Calculated properties

Fe on Ga's site with added H near the interface of Al2O3 on GaN(0001), at a depth of 3.4 Å in GaN, measured from interface 1 between its Ga face (0001) and Al2O3 / HSE (remark: one site in one model; not checked against measurements) / binding energy (positive if bound) relative to a free H atom (charge 0 before and after): 1.85 eV / binding energy (positive if bound) relative to a free H atom (Fermi level at mid-gap of GaN): 1.85 eV / binding energy (positive if bound) relative to a free H atom (Fermi level at the CBM of GaN): 1.30 eV
aqueous [Bi(C6H4O7)(H2O)3]⁻, pentagonal pyramidal, singlet, ligand bound by 1 alcohol O and 2 carboxyl O; ligand, in any protonation state: citrate / ωB97M-V/SMD//B3LYP-D4 with 12 explicit outer waters / total intrinsic atomic orbital charge on the outer waters: -0.32 e
the reaction CHN(CH)CH2CHN* → CHN(CH)CHCHN* + H* on Co/Si-terminated CoSi2(110) / harmonic transition-state theory on optB88-vdW//rev-vdW-DF2 (remark: the same calculation in rev-vdW-DF2 missed its lab check on barriers) / log10 of the forward rate constant in s⁻¹ (200 °C): 5.2 / log10 of the forward rate constant in s⁻¹ (300 °C): 6.6 / log10 of the forward rate constant in s⁻¹ (400 °C): 7.6 / log10 of the backward rate constant in s⁻¹ (300 °C, per site at unit coverages): 5.5
baddeleyite-type hafnium dioxide, interstitial Ni, μ_tot(q = +1) = 1 μB, μ_tot(q = 0) = 0 μB / HISS (remark: a lower electronic state was found; one vibration describes it poorly; such barriers missed their lab check, and real ones can be far lower) / classical capture barrier from the configuration-coordinate curves (electron capture at charge +1): 0.35 eV / Marcus capture barrier (electron capture at charge +1): 0.09 eV
CH3CH2OH* + I* → CH3CH2O* + HI* on Mo(110) predosed to 5.3 I per nm², A = 1.12 nm² / harmonic transition-state theory on r2SCAN+rVV10//rev-vdW-DF2 (remark: the same calculation in rev-vdW-DF2 missed its lab check on clean surfaces' barriers; the layer rearranges into a higher form than its reference, and a lower one may exist) / log10 of the forward rate constant in s⁻¹ (200 °C, per site at unit coverages): -4.3 / log10 of the forward rate constant in s⁻¹ (300 °C, per site at unit coverages): -1.4 / log10 of the forward rate constant in s⁻¹ (400 °C, per site at unit coverages): 0.7 / log10 of the backward rate constant in s⁻¹ (300 °C, per site at unit coverages): 6.0
O interstitial defect near the SiO2–GaN(1-100) interface, 0.6 Å into the amorphous SiO2 from interface 1, bonded to 2 Si at charge 0 / r²SCAN (remark: one site in one model; shallow levels aren't counted; the defect moves or rebonds away from this site) / stable charge across the gap of GaN: 0.00 e
gaseous RhF4, name: rhodium tetrafluoride / G0W0@ωB97X-D3(BJ)//ωB97X-D3(BJ) (remark: not checked against measurements) / binding energy of occupied level 1 (counted from the highest, with levels of like energy grouped): 13.1 eV / binding energy of occupied level 2 (counted from the highest, with levels of like energy grouped): 14.0 eV / binding energy of occupied level 3 (counted from the highest, with levels of like energy grouped): 14.1 eV / binding energy of occupied level 4 (counted from the highest, with levels of like energy grouped): 14.4 eV / binding energy of occupied level 5 (counted from the highest, with levels of like energy grouped): 15.1 eV / binding energy of occupied level 6 (counted from the highest, with levels of like energy grouped): 15.2 eV
amorphous Ga-Zn oxide (Ga:Zn = 1:1), nearest metal to an H on metal at an O vacancy holding one H (charge +1) / HSE06 ΔSCF on r2SCAN geometries (remark: not checked against measurements; a learned potential made the glass; some sites include a lasting rearrangement of the glass) / scatter (1σ) of the core-level Zn 2p binding-energy shift (over 10 sites where that is Zn): 0.24 eV
α-cristobalite SiO2(101) surface with 4.9 single silanol groups per nm², band of the Si-O stretch of OH bonded to Ru and Si (one mode per cell) at the reacting site after the step O-H* + Ru(EtCp)(dmpd) → O-Ru(dmpd)* + EtCpH (dmpd = 2,4-dimethylpentadienyl), simulation cell of 1.6 nm² / r2SCAN+rVV10 (remark: the product may have lower forms) / mean length of the stretching bonds: 1.654 Å / Cartesian force constant between the bond's two atoms (along the bond): 22.0 eV/Å² / share of the named motion in the band: 79 %
amorphous Ga-Zn oxide (Ga:Zn = 1:2), O atom (neighbours Ga at 1.85 Å (which has 3 O), Ga at 1.90 Å (4 O), Ga at 1.90 Å (4 O); 1.91 Å from the defect) at an O vacancy holding one H (charge +1; as H on metal; the missing O was bonded to 3 Ga; nearest metals Ga at 1.8 Å, Ga at 1.9 Å, Ga at 2.5 Å, Zn at 3.4 Å and Zn at 3.6 Å) / r²SCAN (remark: not checked against measurements; a learned potential made the glass; includes a lasting rearrangement of the glass; without the cell's charged background, about 0.2 eV higher per unit of positive charge; with the core hole its sign may differ) / initial-state O 1s binding-energy shift (relative to its element's mean in the defect-free film): 0.75 eV / initial-state O 1s binding-energy shift (relative to the same atom without the defect): 0.61 eV
reaction SiCl4* → SiCl3* + Cl* on Si-terminated NiSi2(111) precovered with 5.2 CH2CHCH2 per nm², A = 1.15 nm² / harmonic transition-state theory on rev-vdW-DF2 (remark: this method missed its lab check on clean surfaces' barriers; the surface itself rearranges; the layer has a lower arrangement that the search missed; the search may have missed a lower arrangement of the layer; the barrier may be too low, as DFT didn't follow the whole path; may be too fast, as any rise to the separated fragments isn't counted) / log10 of the forward rate constant in s⁻¹ (200 °C): -10.1 / log10 of the forward rate constant in s⁻¹ (300 °C): -6.0 / log10 of the forward rate constant in s⁻¹ (400 °C): -3.2
extra W atom in organosilicate glass (SiCOH) with one methyl group to three Si, in charge state 0, mean value across supercells / r²SCAN (remark: the glass is a bond-switching model) / Bader charge of W (at the start of migration): 1.57 e / net spin moment (at the start of migration): 2 μB / distance from W to its nearest atom (at the start of migration): 1.70 Å / strain energy of the glass (at the start of migration): 10.02 eV
monoclinic zirconium oxide [P2_1/c], Ta substituting for Zr paired with Ga substituting for Zr, charge +1, spin 1/2, about C1 symmetry, nucleus: Zr with 7 O at 2.04 to 2.27 Å, 2.27 Å from the atom with the most spin / HSE (remark: a lower, rearranged state exists; the isotropic part is numerically unsure by about 3 MHz; the isotropic part lacks core polarization) / principal ⁹¹Zr hyperfine value (smallest in size): 8.55 MHz / principal ⁹¹Zr hyperfine value (middle in size): 9.25 MHz / principal ⁹¹Zr hyperfine value (largest in size): 10.8 MHz
gas-phase formation of WOCl2I2 and HCl from WOCl3I and HI by protonolysis / r2SCAN-D4//ωB97X-D3(BJ) (remark: the same calculation in ωB97M-V missed its lab check on transition metals' reaction enthalpies) / reaction enthalpy at 298 K: 9.4 kJ/mol
gaseous Mo(OH)3Cl2 / ωB97X-D3(BJ) / dipole moment: 2.22 D
the aqueous cleavage of the Si-N bond of Si(NHSiH3)2(NH2)-NHSiH3 (a cluster model of silicon nitride) by F⁻ with NH4⁺, 3 further explicit waters, etchant at 1 mol/L, its parts already together, associative path / ωB97M-V/SMD//B3LYP-D4 (remark: this method missed its lab check) / electronic energy of the reactant complex relative to the separated reactants: -41.0 kJ/mol / electronic energy of the first transition state relative to the separated reactants (Si-F forms): -18.7 kJ/mol / electronic energy of the first intermediate relative to the separated reactants (adduct): -86.3 kJ/mol / electronic energy of the second transition state relative to the separated reactants (H transfer): -33.7 kJ/mol / electronic energy of the second intermediate relative to the separated reactants (adduct): -38.5 kJ/mol / electronic energy of the third transition state relative to the separated reactants (H transfer): -20.1 kJ/mol
InP (indium monophosphide) [F-43m], ordered alloy with N substituting for 1 of 8 P atoms, In8P7N (F-43m), uncharged cell, stretched in the [111] direction with all other strains free to relax / r²SCAN (remark: past the peak, where the crystal may have given way) / true tensile stress (at 10.3% tensile strain): 7.21 GPa
CoSi (cobalt monosilicide) [P2_13], substrate-free layer, 0.76 nm thick, parallel to the (111) plane, 12 atomic layers, inequivalent faces, top face Co-terminated and cut 0.71 Å above the next Si layer, with an ordered Cl overlayer of 3 atoms/nm² on the top face / PBEsol on rescaled r2SCAN geometries (remark: functionals differ widely on its moments) / largest atomic magnetic moment: 0.52 μB / lowest atomic magnetic moment (negative if opposed to the largest): -0.07 μB / net sum of the atomic magnetic moments (per 25-atom cell): 2.74 μB
wurtzite CdSe (P6₃mc) in which Br replaces 6.25% of the Se atoms, a dopant density of 1.1×10²¹ cm⁻³, neutral dopants in a periodic supercell, lattice constants fixed at the undoped r2SCAN+rVV10 values, without SOC / HSE06 on r2SCAN geometries (remark: not checked against measurements) / Fermi level above the conduction band edge: 1.537 eV
amorphous SiBCN with 8 at.% H (Si28B24N54C8H10 model), reaction B-C + CH3OH → B-OCH3 + H-C of one molecule with one B-C bond, at one 1.6 Å bond picked as typical, with the attacked B bonded to 2 N and 1 C, and the leaving C to 4 B at angles of 108°, 118° and 119° to the bond, with the molecule beside it, before it reacts / r2SCAN+rVV10 (remark: the glass is a bond-switching model) / distance from the attacked B to the leaving C: 1.60 Å / distance from the attacked B to the molecule's O: 5.67 Å / distance from the molecule's O to the transferred H: 0.98 Å / distance from the leaving C to the transferred H: 5.77 Å
initially bare Ag(111), after adsorbing 4.6 N per nm², 0.86 nm² cell / r2SCAN+rVV10 (remark: a rebuilt layer, which a real surface needn't reach; from a provisional projection) / mean ICOHP of the intact back bonds to Ag before the modification (surface Ag bonded to 1 N of the added atoms): -0.60 eV / mean ICOHP of the intact back bonds to Ag after the modification (surface Ag bonded to 1 N of the added atoms): -0.55 eV
SiH3SiH2 adsorbed on (112)-oriented, Si-terminated tetragonal MoSi2 after prior adsorption of 8.1 Cl atoms/nm², A = 1.24 nm² / rev-vdW-DF2 (remark: the surface itself rearranges; the layer rearranges into a higher form than its reference, and a lower one may exist; the layer has a lower arrangement that the search missed; may include a further rebuilding of the surface) / shortest bond from adsorbate Si to surface Si: 2.37 Å / longest Si-H bond length within the adsorbate: 1.50 Å / Si-Si bond length within the adsorbate: 2.35 Å
2H-aluminium nitride, vacancy on the N sublattice paired with Be substituting for Al, charge +1, spin 1/2, about Cs symmetry, nucleus: N with 4 Al at 1.83 to 1.93 Å, 3.13 Å from the atom with the most spin, mean of 2 alike / PBEsol on HSE06 geometries / isotropic ¹⁴N hyperfine coupling a: 4.61 MHz / axial ¹⁴N hyperfine coupling b (A∥ = a + 2b): 1.34 MHz / quadrupole coupling eQVzz/h of ¹⁴N: 0.40 MHz / net spin on the atom (in its Voronoi cell): 0.027 electrons
amorphous In-Ga oxide (In:Ga = 2:1), O atom (bonded to 3 In and 1 Ga; 3.51 Å from the defect) at interstitial H (charge -1; as H on metal; nearest metals Ga at 1.6 Å, In at 2.3 Å, In at 2.9 Å, In at 3.5 Å and In at 3.6 Å) / LAK on r2SCAN geometries (remark: such values missed their lab check; a learned potential made the glass; usually not the lowest form at this charge; includes a lasting rearrangement of the glass; the sign means little, as η is near 1) / quadrupole coupling C_Q of ¹⁷O: -2.52 MHz